DFT results

## W vacancy near the interface of amorphous HfO2 on monolayer WS2, monolayer WS2 side of interface 2, 3.1 Å in, site with 6 S neighbours
HSE06+D3(BJ) results
remark: one site in one model; the carrier is trapped on other atoms nearby; this method missed its lab check
transition level above valence band of monolayer WS2 (-1/-2): 1.27 eV
transition level below conduction band of monolayer WS2 (-1/-2): 0.79 eV
transition level above valence band of amorphous HfO2 (-1/-2): 2.63 eV
transition level below conduction band of amorphous HfO2 (-1/-2): 2.93 eV
transition level above valence band of monolayer WS2 (-2/-3): 1.80 eV
transition level below conduction band of monolayer WS2 (-2/-3): 0.27 eV